- Mn2Zr2CSi2 (I4/mmm): SevenNet-l3i5 (machine-learned potential) (remark: without LO-TO splitting) highest zone-center phonon 620 cm-1
- AlAsSiS (P3m1), ε_biax = +0.5% in the (0001) plane: rMGGAC onset of strong absorption (10 per μm) 3.183 eV, reflectance at 589 nm 22.52 %, refractive index at 589 nm 2.806, extinction coefficient at 589 nm 0.000, refractive index at 193 nm 2.156, extinction coefficient at 193 nm 1.751
- carbon dioxide (CO2) (Pbcn), at a pressure of 4.5 GPa: CHGNet 0.3.0+D3(BJ) (machine-learned potential) lowest optical phonon at the zone centre (negative if imaginary) 57.23 cm⁻¹
- HfVS3Te (P3m1), ε_biax = +1.5% in the (0001) plane: rev-vdW-DF2 calculated band gap 0.00 eV
- Pb3MgTeSSe2 (C2/m): WC (remark: doubtful: it includes the strain energy of another functional's geometry) formation energy -0.68 eV/atom
- Mn2Ru3Zn (P-3m1): r2SCAN (remark: doubtful) volume 13.4 Å³/atom
- Ag3Cu5 (P2/m), ε_biax = -1.5% in the (001) plane: PET-OMat-S (machine-learned potential) volume 14.1 Å³/atom
- La2NiVO6 (R-3): CHGNet 0.3.0 (machine-learned potential) (remark: not the ground state) volume 12.2 Å³/atom
- β-krypton(II) fluoride (P4_2/mnm): PET-OMat-S+D3(BJ) (machine-learned potential) (remark: doubtful: it relaxed to a cell whose proportions differ from the given one's by over 8%) lowest optical phonon at the zone centre (negative if imaginary) -44.67 cm⁻¹
- FePd4 (I4/m), up-up-down spin configuration: LDA largest spin moment on one atom 3.225 μB, energy relative to the parallel start 51.39 meV per Fe atom
- La4Cu4O4SSe3 (P4mm), +1.6% uniaxial strain along [110]: GW (G0W0@HSE06) calculated band gap 2.76 eV
- Ru3Te4 (R-3m): MACE-MPA-0 (machine-learned potential) (remark: doubtful: it includes the strain energy of another functional's geometry) formation energy 0.02 eV/atom
- FeCo4Mn8 (C2/m), at a pressure of 8 GPa: HISS magnetic moment 2.47 μB/atom
- Y3Sc3B2N8 (R3m): HSE06 calculated band gap 0.82 eV
- Ge5C (Fmmm): r2SCAN calculated band gap 0.00 eV
- YB6 (Pm-3m), +3% uniaxial strain along [111], other dimensions held: r2SCAN density of states within about 0.2 eV of the Fermi level 0.120 states/eV per atom, energy relative to the unstrained cell 5.874 meV/atom, uniaxial stress, positive in tension 6.402 GPa
- TiTaFeIr (F-43m): PBEsol bulk modulus 235 GPa
- C24H12F6 (P-1): HSE06+D3(BJ) calculated band gap 2.39 eV
- KTlInTiCl6 (R3), ε_biax = +2% in the (11-20) plane: MACE-MPA-0 (machine-learned potential) volume 31.5 Å³/atom
- Ti3Pd4Si4 (Immm): PET-OMat-S (machine-learned potential) volume 15.2 Å³/atom
- C5H9NO3S (P1): PBEsol+D3(BJ) calculated smallest direct gap 4.133 eV
- LaZrSbO6 (P312): TASK (remark: doubtful) hole mass (harmonic mean over directions) 1.879 m_e
- LiNbFeSn (F-43m): LDA (VWN) calculated smallest direct gap 1.307 eV
- Cr3Sn (Pm-3n): MACE-MPA-0 (machine-learned potential) bulk modulus 166 GPa